DFT results

| Compound | Symmetry | Case | Theory | Remark | Result |
|---|---|---|---|---|---|
| Sr$_{2}$MgPt$_{2}$Sn$_{3}$ | Cm, No. 8 | (010)-oriented surface, 6.6 Å thick | vdW-DF3-opt1 | - | density of states within about 0.2 eV of the Fermi level 0.481 states/eV per atom |
| BaRh$_{2}$F$_{12}$ | P$\bar{1}$, No. 2 | two-dimensional crystal, 1-layer slab | r²SCAN+D3(BJ) | - | electron affinity 8.55 eV |
| FePbO$_{3}$ | R$\bar{3}$, No. 148 | two-dimensional crystal, 2 layers thick | rev-vdW-DF2 | - | net moment 0.40 μB/atom |
| MgCd4ZnTe6 | P3m1 | Sb substituting for Te (site 5 of 6), 16.7% Sb | HSE06 | - | calculated widest gap near the Fermi level 0.502 eV; calculated gap between filled and empty levels 0.000 eV |
| A15 Mo$_{3}$Ge | - | gold substitutional on molybdenum, sublattice concentration 1/24 | PBEsol | - | density of states within about 0.4 eV of the Fermi level 0.555 states/eV per atom |
| WRhPt | I4mm, No. 107 | (100)-oriented surface, 11.0 Å thick | r2SCAN | - | work function 4.49 eV |
| Sc$_{7}$Co$_{2}$Se$_{2}$ | Imm2, No. 44 | (010)-oriented surface, 6.9 Å thick | HSE06 | doubtful: it includes the strain energy of another functional's geometry | surface energy 1.89 J/m2 |
| Pt$_{3}$PdCo$_{2}$Si$_{6}$ | Pmm2, No. 25 | - | optB86b-vdW | - | density of states within about 0.4 eV of the Fermi level 0.297 states/eV per atom |
| TaNbMoRh | F-43m | Au substituting for Rh, 1 in 8 | r²SCAN+D3(BJ) | - | substitution energy 1.39 eV |
| La2Pt3InGa4 | C222 | Sn substituting for Ga (site 1 of 3), 1 in 12 | PBEsol | - | density of states within about 0.4 eV of the Fermi level 0.535 states/eV per atom |
| Ti$_{5}$Al$_{2}$C$_{3}$ | R$\bar{3}$m, No. 166 | germanium substitutional on aluminum, sublattice concentration 1/8 | r2SCAN | - | density of states within about 0.4 eV of the Fermi level 0.315 states/eV per atom |
| Pb2SeTe | I41/amd | (101) surface, 11.2 Å film | LDA | - | ionization energy 4.74 eV |
| half-Heusler NiMnSb | F$\bar{4}$3m, No. 216 | (110)-oriented surface, 10.3 Å thick | PBEsol | - | work function 4.51 eV |
| Ti2PdN | P63/mmc | - | HSE06 | - | density of states within about 0.2 eV of the Fermi level 0.570 states/eV per atom |
| Sr$_{2}$TeBr$_{2}$ | R$\bar{3}$m, No. 166 | - | r2SCAN | - | hole mass (harmonic mean over directions) 0.768 m_e |
| Ta$_{6}$TeS$_{3}$ | Amm2, No. 38 | - | SevenNet-0 (machine-learned potential) | doubtful: it includes the strain energy of another functional's geometry | energy of formation -0.65 eV/atom |
| Ca$_{2}$Pd$_{4}$AlGe$_{3}$ | P$\bar{4}$m2, No. 115 | lead substitutional on aluminum, sublattice concentration 1/4 | AM05 | doubtful: it includes the strain energy of another functional's geometry | substitution energy 1.19 eV |
| Ni$_{2}$In$_{3}$ | P$\bar{3}$m1, No. 164 | sodium substitutional on nickel, sublattice concentration 1/12 | r2SCAN | - | lattice constant a 4.408 Å; lattice constant c 5.379 Å; mean distance from the doped site to its 11 nearest neighbours 2.878 Å; change in volume per atom 2.889 % |
| FeAlF$_{6}$ | P$\bar{3}$1c, No. 163 | neutral aluminum self-interstitial, 48-atom host supercell | r²SCAN+rVV10 | - | net spin moment of the cell 27 μB; largest spin moment on one atom 4.068 μB |
| Ca2MnBiO6 | C2/m | - | HSE06 | - | net moment 0.36 μB/atom |
| La2FeZnC | P4/mmm | In substituting for Zn, 1 in 6 | PBEsol | doubtful: the cells may be in different spin or electronic states, so their differences needn't come from the stated change | density of states within about 0.4 eV of the Fermi level 0.709 states/eV per atom; net spin moment of the cell 0.089 μB; largest spin moment on one atom 1.006 μB |
| HfRuSi | Pnma, No. 62 | - | PBEsol | - | energy of formation -0.94 eV/atom |
| AuCu2Zn | Pmmm | - | PBEsol | - | transverse speed of sound in a polycrystal 1.787 km/s; elastic Debye temperature 253.5 K |
| L12 Pt3Ag | Pm-3m | (311) surface, 3.6 Å film | HSEsol | - | work function 5.09 eV |
| La2PdGa | P4/mmm | (110) surface, 7.7 Å film | LDA | - | work function 3.29 eV |
| CuRhF$_{6}$ | P$\bar{3}$1c, No. 163 | neutral copper vacancy defect, 48-atom host supercell | HSE06 | - | net spin moment of the cell 13 μB |
| U$_{2}$TlSe$_{6}$ | Immm, No. 71 | - | HSE06 | - | net moment 0.49 μB/atom |
| Ga$_{3}$Al$_{2}$P$_{4}$Sb | Imm2, No. 44 | (010)-oriented surface, 7.9 Å thick | r²SCAN+rVV10 | - | electron affinity 4.19 eV |
| Nb$_{3}$Al$_{2}$ | P4/mbm, No. 127 | (100)-oriented surface, 13.9 Å thick | HSE12s | doubtful: it includes the strain energy of another functional's geometry | surface energy 2.80 J/m2 |
| InGa$_{3}$PAs$_{3}$ | R3m, No. 160 | (11$\bar{2}$0)-oriented surface, 8.1 Å thick | HSEsol+SOC | - | electron affinity 3.80 eV |
| ZrAg$_{3}$S$_{4}$ | P$\bar{4}$3m, No. 215 | neutral silver vacancy defect, 32-atom host supercell | PBEsol | - | density of states within about 0.4 eV of the Fermi level 0.691 states/eV per atom |
| δ-Cr | - | aluminum at a substitutional site (12-fold site), sublattice concentration 1/32 | mBEEF | - | density of states within about 0.4 eV of the Fermi level 0.773 states/eV per atom |